DFT results

Zr2ReOs [No. 225] was studied in r2SCAN meta-GGA, where its computed band gap equals 0.0 eV.
Cu3PaTe4 [No. 215] was studied in HSE06 hybrid DFT, where its computed band gap equals 1.2 eV.